Computed values

With r²SCAN, we obtain for In-doped 4H-SiC (P6₃mc, 1.56% of Si sites substituted, 7.6×10²⁰ cm⁻³) (periodic array of neutral dopants, site beside 4 C (hexagonal), at the undoped r2SCAN lattice, site symmetry 3m, no spin-orbit coupling) (remark: not checked against measurements; another form is close in energy, and other methods may prefer it; its carriers are neither clearly free nor bound; the valence band edge is ill-defined) a calculated center of gravity of the minority-spin in-gap impurity band relative to the valence-band maximum of 0.07 eV, a calculated lower edge of the minority-spin impurity band in the gap relative to the VBM of -0.02 eV, a calculated highest energy of the dopant-induced gap band in the minority spin channel with respect to the VBM of 0.18 eV, a degree of filling of the minority-spin dopant band in the forbidden gap of 47 %, a proportion of the impurity-induced minority-spin gap states residing on indium of 10 % and a proportion of the impurity-induced minority-spin gap states on the indium atom's nearest neighbours of 25 %. Calculations on SiGe (F-43m) with Mg replacing 1.56% of the Si atoms (3.7×10²⁰ cm⁻³) (ordered alloy, periodic array of neutral dopants, at the undoped r2SCAN lattice, no spin-orbit coupling) with TASK on r2SCAN geometries (remark: not checked against measurements; its carriers are neither clearly free nor bound; the valence band edge is ill-defined) yield a calculated center of gravity of the minority-spin in-gap impurity band relative to the valence-band maximum of 0.07 eV, a calculated lower edge of the minority-spin impurity band in the gap relative to the VBM of -0.02 eV, a calculated highest energy of the dopant-induced gap band in the minority spin channel with respect to the VBM of 0.22 eV, a degree of filling of the minority-spin dopant band in the forbidden gap of 26 %, a proportion of the impurity-induced minority-spin gap states residing on magnesium of 3 % and a proportion of the impurity-induced minority-spin gap states on the magnesium atom's nearest neighbours of 29 %.